Relaxed structures from a DFT study of Sb on Al's site at the Sb core of the 30° Shockley partial in AlSb (F-43m)

They can include metastable forms and reference structures, such as a clean host or a free molecule. Learned potentials proposed many of the starting structures, and made any amorphous part.

The defect in the dipole's cell (Al287Sb289, charge -2), relaxed in r2SCAN:
576
Lattice="23.3494 -21.4254 1.0394 22.1577 21.4254 -0.9375 0 0 17.4789" pbc="T T T"
Sb 13.605 10.211 -0.437
Al 16.146 11.105 -0.284
Al 31.299 11.156 -0.293
Sb 18.714 6.654 -0.247
Sb 26.31 6.673 -0.18
Al 21.243 7.546 -0.193
Al 28.825 7.563 -0.226
Sb 21.225 10.223 -0.195
Sb 28.794 10.233 -0.217
Al 23.751 11.118 -0.175
Sb 16.181 13.792 -0.242
Sb 23.758 13.793 -0.123
Al 18.72 14.684 -0.15
Al 26.278 14.693 -0.139
Sb 18.786 17.362 -0.048
Sb 26.305 17.365 -0.039
Al 21.324 18.273 -0.005
Al 29.274 -3.112 0.237
Al 14.146 -3.146 0.303
Sb 34.47 -3.912 0.406
Al 34.449 -6.619 0.503
Al 11.692 -6.837 0.576
Sb 11.719 -4.217 0.64
Sb 9.142 -7.62 0.698
Al 6.656 -3.14 0.85
Al 37.03 -3.069 0.912
Sb 6.63 -0.459 1.099
Al 4.198 0.482 1.129
Sb 44.863 -0.47 1.211
Al 42.375 0.442 1.258
Sb 4.585 3.144 1.329
Sb 37.197 -0.408 1.379
Al 7.166 3.999 1.386
Sb 7.23 6.684 1.472
Al 37.576 4.085 1.635
Al 9.799 7.507 1.607
Sb 12.408 3.01 1.703
Sb 37.618 6.747 1.688
Al 12.343 11.154 1.721
Sb 35.068 3.266 1.821
Sb 14.897 6.646 1.815
Al 32.586 7.633 1.827
Al 14.934 3.957 1.869
Al 17.432 7.543 1.924
Sb 17.426 10.226 1.915
Sb 32.572 10.291 1.868
Al 12.769 0.354 2.044
Sb 20.068 3.103 2.019
Al 30.157 4.012 2.007
Sb 22.522 6.666 2
Sb 30.094 6.687 1.952
Al 25.043 7.556 2.006
Sb 25.014 10.228 2.007
Al 19.959 11.117 1.988
Al 27.533 11.118 1.977
Sb 19.98 13.796 2.039
Sb 27.525 13.785 2.028
Sb 32.75 -0.448 2.116
Sb 27.652 3.113 2.061
Al 22.587 3.992 2.053
Al 22.51 14.693 2.072
Sb 17.738 -0.466 2.202
Sb 25.311 -0.456 2.204
Al 20.235 0.433 2.184
Al 27.818 0.441 2.171
Sb 22.56 17.369 2.174
Al 25.085 18.282 2.169
Sb 10.348 -0.709 2.311
Sb 20.384 -18.303 2.41
Al 22.902 -17.391 2.372
Sb 22.985 -14.716 2.448
Al 25.512 -13.819 2.449
Al 23 -6.689 2.443
Sb 22.944 -4.017 2.365
Al 17.884 -3.133 2.392
Al 25.459 -3.126 2.366
Al 17.974 -13.809 2.522
Sb 25.546 -11.142 2.474
Al 20.499 -10.251 2.492
Al 28.078 -10.252 2.51
Sb 20.483 -7.581 2.473
Sb 28.077 -7.575 2.481
Sb 15.393 -4.051 2.49
Sb 30.571 -4.007 2.46
Al 33.097 -3.074 2.521
Sb 33.169 -11.207 2.636
Sb 17.984 -11.142 2.553
Al 15.434 -6.714 2.559
Al 30.61 -6.685 2.552
Al 35.06 0.726 2.625
Al 12.942 -10.277 2.718
Sb 35.718 -7.568 2.719
Sb 12.932 -7.622 2.776
Al 10.418 -3.31 2.786
Al 7.88 -6.751 2.902
Al 38.267 -6.712 2.972
Sb 7.887 -4.098 2.987
Sb 38.326 -4.03 3.074
Al 40.889 -3.151 3.187
Al 8.095 0.448 3.173
Sb 3.027 -0.461 3.314
Al 0.549 0.456 3.345
Sb 41.143 -0.481 3.429
Al 38.649 0.396 3.524
Sb 8.473 3.095 3.566
Sb 38.794 3.099 3.769
Al 11.076 3.898 3.828
Sb 11.067 6.609 3.833
Al 36.364 7.633 3.894
Sb 13.613 10.24 3.935
Al 33.867 4.191 4.017
Sb 33.828 6.831 4.019
Al 13.603 7.54 3.973
Sb 16.255 3.098 4.101
Sb 18.724 6.669 4.126
Al 28.833 7.58 4.142
Al 16.153 11.127 4.089
Al 31.316 11.161 4.076
Sb 16.179 13.813 4.133
Sb 31.426 3.115 4.179
Al 18.781 3.991 4.185
Al 26.381 4.002 4.239
Sb 26.319 6.677 4.189
Al 21.252 7.557 4.179
Sb 21.235 10.234 4.175
Sb 28.804 10.251 4.153
Al 23.761 11.128 4.196
Sb 23.777 13.805 4.246
Al 18.72 14.693 4.227
Al 26.3 14.705 4.231
Sb 13.974 -0.496 4.299
Al 31.529 0.418 4.324
Sb 23.87 3.109 4.251
Sb 18.778 17.37 4.337
Sb 26.351 17.382 4.324
Sb 21.526 -0.455 4.377
Sb 29.033 -0.456 4.395
Al 16.461 0.429 4.364
Al 24.03 0.438 4.372
Al 21.318 18.277 4.375
Sb 24.143 -18.29 4.549
Al 21.663 -3.125 4.535
Al 19.137 -17.405 4.613
Al 26.681 -17.382 4.555
Sb 26.772 -14.704 4.634
Al 21.731 -13.827 4.643
Sb 24.27 -7.582 4.633
Sb 19.158 -4.02 4.579
Sb 26.742 -4.02 4.571
Al 29.265 -3.119 4.613
Sb 19.214 -14.728 4.688
Al 29.314 -13.818 4.681
Sb 21.757 -11.151 4.67
Sb 29.357 -11.134 4.703
Al 16.724 -10.253 4.749
Al 24.279 -10.256 4.658
Sb 16.705 -7.589 4.734
Al 19.213 -6.69 4.656
Al 26.795 -6.693 4.654
Al 14.121 -3.148 4.662
Al 31.902 -10.252 4.791
Sb 31.92 -7.556 4.756
Sb 34.487 -3.909 4.77
Sb 14.209 -11.135 4.883
Al 34.456 -6.617 4.868
Al 11.657 -6.684 4.962
Sb 11.626 -4.009 5.036
Sb 9.15 -7.601 5.07
Al 6.72 -3.14 5.213
Al 35.114 0.724 5.24
Al 37.068 -3.103 5.262
Sb 6.895 -0.458 5.381
Al 4.395 0.461 5.447
Sb 44.814 -0.466 5.618
Sb 37.421 -0.476 5.731
Al 42.318 0.443 5.672
Sb 4.611 3.14 5.682
Al 7.169 4.023 5.731
Sb 7.233 6.707 5.825
Al 37.6 4.088 5.972
Al 9.782 7.578 5.968
Sb 12.409 3.076 6.078
Sb 35.111 3.24 6.145
Sb 37.626 6.749 6.05
Al 12.347 11.17 6.095
Al 14.942 3.987 6.244
Sb 14.905 6.672 6.188
Al 32.582 7.651 6.232
Al 30.149 4.021 6.344
Sb 30.091 6.697 6.321
Al 17.441 7.557 6.295
Sb 17.434 10.238 6.284
Sb 32.571 10.309 6.256
Al 27.547 11.142 6.349
Al 12.742 0.418 6.449
Sb 20.077 3.11 6.393
Sb 27.647 3.115 6.429
Al 22.596 3.999 6.426
Sb 22.531 6.675 6.371
Al 25.052 7.567 6.374
Sb 25.027 10.243 6.377
Al 19.968 11.124 6.357
Sb 19.994 13.802 6.405
Sb 27.553 13.816 6.403
Al 22.524 14.7 6.44
Sb 32.961 -0.39 6.471
Al 20.248 0.437 6.543
Sb 22.588 17.376 6.535
Al 25.119 18.291 6.531
Sb 17.746 -0.457 6.57
Sb 25.289 -0.46 6.576
Al 27.783 0.442 6.563
Al 22.898 -17.393 6.746
Sb 22.94 -4.02 6.73
Al 25.455 -3.128 6.735
Sb 20.375 -18.302 6.785
Sb 22.985 -14.716 6.82
Al 25.513 -13.816 6.822
Sb 25.551 -11.138 6.845
Sb 20.482 -7.582 6.838
Al 22.998 -6.691 6.811
Sb 30.596 -3.987 6.826
Al 17.882 -3.128 6.753
Al 17.98 -13.808 6.886
Sb 17.988 -11.143 6.918
Al 20.502 -10.251 6.86
Al 28.084 -10.246 6.881
Sb 28.088 -7.567 6.851
Al 15.436 -6.702 6.922
Al 30.624 -6.671 6.92
Sb 15.386 -4.038 6.851
Al 33.127 -3.041 6.879
Sb 33.162 -11.156 7.001
Al 12.936 -10.243 7.076
Sb 12.921 -7.579 7.12
Sb 35.717 -7.555 7.094
Al 7.911 -6.701 7.278
Al 10.446 -3.113 7.312
Al 38.264 -6.702 7.355
Sb 7.938 -4.033 7.38
Sb 38.309 -4.02 7.472
Al 40.869 -3.139 7.568
Sb 3.136 -0.45 7.625
Sb 10.533 -0.456 7.642
Al 8.096 0.506 7.603
Al 0.636 0.452 7.674
Sb 41.045 -0.462 7.847
Sb 8.437 3.16 7.929
Al 38.544 0.475 7.979
Sb 38.778 3.149 8.15
Al 11.027 4.008 8.156
Sb 11.047 6.691 8.178
Al 13.601 7.549 8.346
Al 36.362 7.63 8.255
Sb 13.617 10.247 8.308
Al 33.865 4.07 8.359
Sb 33.853 6.741 8.376
Al 31.309 11.187 8.45
Sb 16.265 3.102 8.465
Sb 31.39 3.142 8.537
Sb 18.727 6.676 8.497
Al 28.831 7.579 8.514
Sb 21.238 10.239 8.546
Sb 28.806 10.254 8.525
Al 16.157 11.125 8.459
Sb 16.189 13.808 8.5
Al 31.609 0.478 8.613
Sb 23.878 3.112 8.623
Al 18.789 4 8.56
Al 26.388 4.009 8.61
Sb 26.318 6.683 8.561
Al 21.256 7.563 8.55
Al 23.765 11.134 8.567
Sb 23.781 13.81 8.618
Al 18.729 14.693 8.591
Al 26.305 14.714 8.604
Sb 14.066 -0.483 8.652
Sb 21.538 -0.459 8.735
Sb 29.103 -0.447 8.732
Al 24.031 0.439 8.743
Sb 18.797 17.37 8.692
Sb 26.354 17.389 8.701
Al 21.337 18.278 8.732
Al 16.529 0.446 8.767
Sb 24.163 -18.291 8.911
Al 26.7 -17.388 8.916
Sb 19.156 -4.025 8.939
Sb 26.75 -4.012 8.938
Al 21.662 -3.129 8.9
Al 19.139 -17.396 8.99
Sb 26.781 -14.709 8.999
Al 21.732 -13.823 9.014
Sb 21.76 -11.147 9.04
Al 24.283 -10.252 9.028
Sb 24.274 -7.577 9.002
Al 19.211 -6.695 9.02
Al 26.8 -6.687 9.023
Al 14.143 -3.141 9.048
Al 29.277 -3.115 8.976
Sb 19.213 -14.719 9.06
Al 29.321 -13.821 9.05
Sb 29.358 -11.136 9.075
Al 16.719 -10.263 9.111
Sb 16.703 -7.601 9.092
Sb 31.915 -7.551 9.134
Sb 34.469 -3.908 9.147
Sb 14.196 -11.127 9.242
Al 31.899 -10.246 9.174
Al 34.45 -6.614 9.245
Al 11.681 -6.71 9.348
Sb 9.157 -7.58 9.446
Sb 11.672 -4.056 9.447
Al 6.718 -3.115 9.597
Al 37.029 -3.067 9.653
Sb 6.865 -0.434 9.784
Al 4.372 0.463 9.845
Sb 44.884 -0.466 9.944
Al 11.898 0.365 9.932
Al 42.39 0.444 9.996
Sb 37.19 -0.406 10.12
Sb 4.602 3.142 10.061
Al 7.157 4.033 10.119
Sb 7.23 6.713 10.208
Sb 12.299 3.029 10.321
Al 37.575 4.085 10.371
Sb 37.62 6.746 10.418
Al 9.783 7.568 10.359
Al 12.347 11.168 10.469
Sb 35.068 3.266 10.559
Al 14.881 3.89 10.597
Sb 14.872 6.602 10.554
Al 32.588 7.643 10.565
Sb 32.574 10.303 10.606
Al 30.159 4.016 10.746
Sb 22.532 6.677 10.741
Sb 30.097 6.694 10.69
Al 17.411 7.523 10.665
Al 25.052 7.57 10.746
Sb 17.419 10.213 10.655
Sb 25.028 10.244 10.748
Al 19.954 11.112 10.727
Al 27.547 11.144 10.719
Sb 20.085 3.108 10.761
Sb 27.655 3.115 10.8
Al 22.599 4.003 10.794
Sb 19.983 13.793 10.777
Sb 27.554 13.817 10.774
Al 22.514 14.695 10.809
Sb 17.823 -0.463 10.945
Sb 25.313 -0.454 10.937
Sb 32.745 -0.448 10.857
Al 20.298 0.437 10.91
Al 27.819 0.441 10.907
Sb 22.574 17.373 10.909
Al 25.104 18.287 10.904
Sb 20.392 -18.301 11.149
Al 22.913 -17.394 11.11
Sb 22.943 -4.015 11.097
Al 17.892 -3.135 11.12
Al 25.459 -3.125 11.102
Sb 22.991 -14.717 11.188
Al 25.519 -13.822 11.189
Sb 25.549 -11.144 11.215
Al 20.5 -10.249 11.227
Sb 20.483 -7.579 11.205
Sb 28.078 -7.577 11.224
Al 22.999 -6.688 11.178
Sb 15.406 -4.067 11.226
Sb 30.571 -4.008 11.204
Al 17.975 -13.806 11.259
Sb 17.985 -11.14 11.286
Al 28.081 -10.255 11.253
Al 15.448 -6.721 11.286
Al 30.611 -6.686 11.299
Al 33.096 -3.074 11.263
Sb 33.163 -11.162 11.384
Al 35.054 0.726 11.365
Al 12.937 -10.243 11.452
Sb 12.929 -7.579 11.517
Sb 35.721 -7.557 11.462
Al 7.911 -6.695 11.655
Al 38.27 -6.706 11.713
Al 10.462 -3.114 11.69
Sb 7.947 -4.031 11.752
Sb 38.328 -4.026 11.813
Al 40.891 -3.149 11.923
Sb 3.101 -0.454 12.012
Al 8.132 0.448 12.011
Sb 10.599 -0.475 12.076
Al 0.604 0.452 12.059
Sb 41.142 -0.478 12.159
Al 38.648 0.399 12.258
Sb 8.41 3.115 12.31
Sb 38.795 3.101 12.504
Al 11.003 3.9 12.484
Sb 14.174 -0.607 12.556
Sb 11.055 6.609 12.554
Al 36.366 7.628 12.621
Al 13.594 7.52 12.709
Sb 13.61 10.225 12.675
Sb 16.248 3.039 12.82
Al 33.867 4.191 12.754
Sb 33.828 6.83 12.754
Al 16.147 11.117 12.828
Al 31.321 11.172 12.816
Sb 31.425 3.115 12.917
Al 18.764 3.974 12.917
Sb 18.714 6.653 12.862
Sb 26.323 6.68 12.928
Al 21.243 7.549 12.916
Al 28.836 7.584 12.88
Sb 21.229 10.226 12.914
Sb 28.809 10.256 12.892
Al 23.755 11.124 12.934
Sb 16.177 13.806 12.872
Sb 23.875 3.111 12.991
Al 26.385 4.005 12.978
Sb 23.77 13.8 12.985
Al 18.717 14.689 12.963
Al 26.293 14.702 12.972
Sb 21.548 -0.455 13.122
Sb 29.027 -0.456 13.137
Al 16.525 0.368 13.123
Al 24.045 0.439 13.113
Al 31.524 0.417 13.065
Sb 18.778 17.368 13.072
Sb 26.337 17.376 13.069
Al 21.316 18.276 13.105
Sb 24.156 -18.292 13.287
Al 19.14 -17.403 13.35
Al 26.694 -17.389 13.295
Sb 19.166 -4.023 13.311
Sb 26.739 -4.02 13.311
Al 21.669 -3.126 13.272
Sb 19.214 -14.725 13.426
Sb 26.778 -14.709 13.374
Al 21.732 -13.825 13.38
Al 29.319 -13.821 13.432
Sb 21.755 -11.148 13.409
Al 24.278 -10.255 13.397
Sb 24.267 -7.58 13.372
Al 19.219 -6.691 13.391
Al 26.793 -6.693 13.395
Al 14.189 -3.113 13.433
Al 29.262 -3.119 13.354
Sb 29.358 -11.137 13.451
Al 16.728 -10.255 13.484
Sb 16.712 -7.593 13.469
Sb 31.92 -7.558 13.509
Sb 34.487 -3.908 13.512
Sb 14.215 -11.142 13.598
Al 31.903 -10.256 13.556
Al 34.455 -6.617 13.613
Al 11.677 -6.667 13.735
Sb 9.165 -7.587 13.816
Sb 11.676 -3.998 13.863
Al 6.702 -3.141 13.964
Al 37.068 -3.102 14.002
Al 35.112 0.724 13.98
Sb 6.846 -0.466 14.165
Al 4.366 0.459 14.214
Sb 44.823 -0.465 14.323
Al 42.325 0.443 14.394
Sb 4.6 3.136 14.436
Sb 37.421 -0.474 14.468
Al 7.159 4.013 14.503
Sb 12.353 0.122 14.611
Sb 7.232 6.694 14.582
Sb 12.365 3.033 14.701
Al 37.6 4.088 14.708
Al 9.797 7.513 14.736
Sb 37.626 6.749 14.784
Al 12.343 11.153 14.836
Sb 35.11 3.24 14.883
Sb 14.879 6.606 14.92
Al 14.939 3.902 14.966
Al 17.417 7.522 15.031
Al 32.581 7.642 14.968
Sb 17.418 10.209 15.021
Sb 32.572 10.297 14.99
Sb 20.07 3.102 15.126
Al 30.147 4.016 15.083
Sb 22.524 6.667 15.108
Sb 30.09 6.691 15.059
Al 25.045 7.557 15.111
Sb 25.015 10.23 15.115
Al 19.953 11.106 15.095
Al 27.534 11.123 15.088
Sb 19.979 13.786 15.143
Sb 27.529 13.791 15.143
Sb 32.958 -0.39 15.21
Sb 27.645 3.113 15.17
Al 22.589 3.993 15.162
Al 22.508 14.688 15.176
Sb 17.793 -0.476 15.331
Sb 25.284 -0.46 15.327
Al 20.273 0.433 15.293
Al 27.778 0.44 15.307
Sb 22.563 17.365 15.273
Al 25.088 18.282 15.269
Sb 20.376 -18.302 15.522
Al 22.9 -17.393 15.482
Sb 22.938 -4.018 15.473
Al 17.904 -3.143 15.498
Al 25.452 -3.128 15.476
Sb 22.985 -14.716 15.558
Al 17.979 -13.805 15.625
Al 25.513 -13.817 15.559
Sb 25.549 -11.139 15.584
Al 20.499 -10.249 15.599
Al 28.082 -10.249 15.625
Sb 20.48 -7.579 15.58
Sb 28.086 -7.568 15.593
Al 22.996 -6.69 15.552
Sb 15.42 -4.063 15.61
Sb 30.594 -3.987 15.568
Al 33.125 -3.041 15.62
Sb 17.985 -11.139 15.66
Al 15.453 -6.719 15.667
Al 30.622 -6.671 15.667
Sb 33.169 -11.205 15.756
Al 12.948 -10.292 15.802
Sb 12.955 -7.644 15.84
Sb 35.715 -7.568 15.833
Al 7.884 -6.733 16.017
Al 38.261 -6.709 16.093
Sb 7.887 -4.079 16.128
Al 10.377 -3.148 16.122
Sb 38.308 -4.024 16.209
Al 40.868 -3.141 16.304
Sb 3.065 -0.459 16.359
Al 0.586 0.454 16.406
Al 7.96 0.393 16.459
Sb 41.051 -0.462 16.574
Al 38.549 0.475 16.713
Sb 8.406 3.059 16.685
Sb 10.36 -0.567 16.909
Sb 38.776 3.151 16.889
Al 11.033 3.777 16.924
Sb 11.064 6.524 16.931
Al 36.366 7.616 16.996
Al 33.865 4.067 17.098
Sb 33.853 6.736 17.115
Al 13.586 7.504 17.078
Sb 16.244 3.053 17.208
Sb 13.964 -0.526 17.323
Sb 31.389 3.14 17.277
Al 18.765 3.974 17.288
Al 26.381 4.001 17.35
Al 31.609 0.477 17.354
Sb 23.869 3.106 17.361
Sb 21.524 -0.46 17.504
Sb 29.103 -0.445 17.474
Al 16.442 0.372 17.462
Al 24.02 0.435 17.497
Al 21.665 -3.13 17.649
Sb 24.151 -18.292 17.654
Al 19.138 -17.396 17.727
Al 26.688 -17.384 17.662
Sb 26.775 -14.707 17.74
Sb 24.271 -7.577 17.742
Sb 19.162 -4.027 17.696
Sb 26.748 -4.011 17.678
Sb 19.21 -14.719 17.799
Al 21.729 -13.822 17.752
Al 29.32 -13.829 17.8
Sb 21.756 -11.146 17.78
Sb 29.358 -11.143 17.818
Al 24.279 -10.252 17.767
Sb 16.705 -7.6 17.85
Al 19.213 -6.696 17.769
Al 26.797 -6.686 17.762
Al 16.719 -10.264 17.858
Al 31.904 -10.266 17.915
Sb 31.917 -7.566 17.874
Sb 14.202 -11.146 17.983
